{"compound": "H-terminated Si(100)-(2×1), one H per surface dimer atom", "system": "reaction Si-H* + HfCl4 → Si-Cl* + HfHCl3 at a full inhibitor layer of butylphosphonic acid (bound by BuPO3H2 + H* → PC4H10O3* + H2; 5.1 per nm²), supercell area of 1.18 nm²", "method": "r2SCAN+rVV10", "remark": "not checked against measurements", "reaction energy from the separated reactants to the separated products [eV]": 2.61}
{"compound": "the aqueous cleavage of the Si-Si bond of SiH(SiH3)2-SiH3 (a cluster model of silicon) by NH3", "system": "3 further explicit waters, etchant at 1 mol/L, an alternative to the lowest path found, direct path with no adduct", "method": "ωB97M-V/SMD//B3LYP-D4", "remark": "this method missed its lab check; rough, as a constrained structure stands in for a saddle", "Gibbs free energy barrier at 25 °C (largest rise from the reactants or any preceding minimum) [kJ mol⁻¹]": 159.0}
{"compound": "amorphous HfO2 surface bearing 6.7 OH groups per nm²", "system": "reaction MoO2Cl2 → MoO2Cl* + Cl* at a full inhibitor layer of butanethiol (bound by BuSH + OH* → C4H9S* + H2O; 3.3 per nm²), at a gas pressure of 10 Pa, in a 1.19 nm² simulation cell", "method": "transition-state theory on rev-vdW-DF2//r2SCAN+rVV10", "remark": "not checked against measurements; from a constrained structure, not a true saddle; one patch of a glass that a learned potential made; the product can fall back, so it assumes a further step that takes 1 s; with estimated vibrations", "common logarithm of the net per-site reaction rate in s⁻¹ at 250 °C, competition from other reactions ignored": -9.7, "common logarithm of the net per-site reaction rate in s⁻¹ at 400 °C, competition from other reactions ignored": -10.6, "common logarithm of the net per-site reaction rate in s⁻¹ at 550 °C, competition from other reactions ignored": -11.1}
{"compound": "quartz (SiO2)", "space_group": "P3221", "system": "complex formed by Si-site Ga and O-site S, charge -1, atom: Ga with 3 O at 1.80 to 1.82 Å and 1 S at 2.20 Å, part of the defect", "method": "r2SCAN ΔSCF", "remark": "such values missed their lab check, which had only other elements", "Ga 2p core-level binding energy shift relative to substitutional Ga on the Si site in charge state -1 [eV]": 0.01, "initial-state term of ΔEB(Ga 2p) (reference: Ga on the Si site, defect charge -1) [eV]": 0.37, "final-state relaxation contribution to the Ga 2p BE shift (reference: Ga on the Si sublattice at charge -1) [eV]": -0.36}
{"compound": "an O vacancy with 2 N in place of 2 O beside it near the interface of amorphous Al2O3 on amorphous InGaZnO4", "system": "1.5 Å into the amorphous InGaZnO4 from interface 1", "method": "HISS", "remark": "one site in one model; the glass itself may hold the carrier; the same calculation in HSE06 missed its lab check", "E(+2/0) − EV, with EV of amorphous InGaZnO4 [eV]": 2.76}
{"compound": "β-Ga2O3 (C2/m) with 8.33% W occupancy of the Ga sublattice (N_W = 3.2×10²¹ cm⁻³)", "system": "neutral dopants periodically arranged on Cs sites with 6-fold oxygen coordination, undoped lattice constants from r2SCAN, SOC omitted", "method": "LAK on r2SCAN geometries", "remark": "not checked against measurements", "EV(doped) − EV(undoped) with the host cores aligned [eV]": -0.086, "unfolded spectral weight of the valence band maximum [%]": 96, "tungsten character of the valence band edge [%]": 0.2, "minority-minus-majority spin splitting of the valence band maximum (VBM) [eV]": 0.042}
{"compound": "RuAl", "space_group": "Pm-3m", "system": "Ru-site P", "method": "LAK + defect scattering theory", "remark": "not checked against measurements", "specific residual resistivity (dilute limit) [μΩ cm per at.%]": 9.38}
{"compound": "overlayer of Al2O3 on (001)-oriented GaAs terminated by arsenic atoms", "system": "Al atom (bonded to 3 O at 1.80 to 1.82 Å and 1 As at 2.41 Å; 0.9 Å into the amorphous Al2O3 from the interface) in a stack", "method": "HSE", "remark": "one small model of the interface", "ground-state IAO charge of Al [e]": 1.08}